Simulation summary

[r²SCAN+rVV10] a-SiO2 surface at a coverage of 4.1 F nm⁻², etch step (*O)SiF3 + ClF3(g) → *OClF2 + SiF4(g) (ClF3 breaking the last Si-O back bond; once the site has reacted with 2 HF), at the silicon atom originally bound to fluorine at 1.56, 1.57 and 1.57 Å and to oxygen at 1.60 Å, with the 1.60 Å bond being cleaved, 1.45 nm² slab model (remark: one edge is a state of the slab's back; one patch of a glass that a learned potential made; one site of one small amorphous model; the surface is metastable, as it has a lower form): lowest unoccupied energy level of the slab relative to vacuum after the reaction step and removal of any gaseous product = -4.89 eV
[HSE06-D3(BJ)//r²SCAN+rVV10] AlN(10-10) with every surface Al capped by one NH2 and every surface N by one H, reaction N-H* + AlH3(NEtMe2) → N-AlH2(NEtMe2)* + H2 (first ligand exchange), slab area 0.93 nm² per cell: slab LUMO energy relative to vacuum after the reaction step (any gaseous product removed) = -0.70 eV
[HSE06-D3(BJ)//r²SCAN+rVV10] (0001)-oriented beta-Si3N4 with surface concentrations of 6.0 NH2/nm2 and 6.0 NH/nm2, reaction N-H* + PO(OMe)3 → N-PO(OMe)2* + MeOH (first ligand exchange), slab area 1.50 nm² per cell: slab LUMO energy relative to vacuum after the reaction step (any gaseous product removed) = -0.62 eV
[HSE06-D3(BJ)//r²SCAN+rVV10] hydroxylated α-phase Al2O3(0001) at 15.3 bridging OH per nm², reaction O-H* + ZnMe2 → O-ZnMe* + CH4 (first ligand exchange), slab area 1.37 nm² per cell: slab LUMO energy relative to vacuum after the reaction step (any gaseous product removed) = -1.00 eV